Computed values

| crystal | symmetry | case | method | elastic Debye temperature [K] |
|---|---|---|---|---|
| TlLaSeTe | P6̄m2 | - | r²SCAN | 160.9 |
| PbSc₄AsTe₂ | P2/m | - | r²SCAN | 302.7 |
| Ba4SrPbN2Bi2 | Cmmm | - | r²SCAN | 204.8 |
| Ba2AlGeP | P21/m | on the lattice of Ba2AlSnP | GGA-PBEsol | 173.6 |